Computed values

monoclinic zirconium oxide, substitutional Cl on the O site (ClO), charge 0, spin 1/2, on the O site with 3 Zr at a mean 2.09 Å, about C1 symmetry, nucleus: Zr with 7 O at 2.06 to 2.30 Å, 3.3 Å from the atom with the most spin
functional: PBEsol on HSE06 geometries
remark: hardly checked against measurements for such a metal; much of the isotropic part may be the PAW potential's error; the isotropic part is numerically unsure by about 3 MHz; the orbital term is left out, and may be large; the isotropic part lacks core polarization
isotropic ⁹¹Zr hyperfine coupling a: 4.36 MHz